At the PBEsol level, an O-for-P substitution in trigonal copper hafnium phosphide (Cu₂HfP₂) [P3̄m1, no. 164] (sublattice concentration 1/12) shows a mean dopant-site bond length (CN = 7) of 2.705 Å and a volume change per atom of 2.209 %.